Simulation summary

crystal; symmetry; functional; remark; ΔEf [eV atom⁻¹]
Co5Cu2; C2/m; BLYP; doubtful: it includes the strain energy of another functional's geometry; 0.15
Hf4IrRh3As4; P-43m; DFT (PBEsol); -; -0.96
Cd2ZnSSe2; Cmc21; DFT (PBEsol); -; -0.63
Ti3VO6; R3; DFT (PBEsol); -; -2.88
Sr2Ir3Rh; R-3m; DFT (r2SCAN); -; -0.33
Sr2CaZn9; C2/m; SevenNet-l3i5 (machine-learned potential); -; -0.21
EuAu2Ge2; I4/mmm; DFT (r2SCAN); doubtful: it includes the strain energy of another functional's geometry; -0.55
Mg4Pt2Ga3; C2/m; DFT (PBEsol); -; -0.53
CsCuZnSe2; Cmme; DFT (r2SCAN); -; -0.86
Mg3PdGa; Pmmn; DFT (r2SCAN); -; -0.39
SmAgPb; P63mc; DFT (r2SCAN); doubtful: it includes the strain energy of another functional's geometry; -0.49
HfRuPdGa; I-4m2; DFT (PBEsol); -; -0.67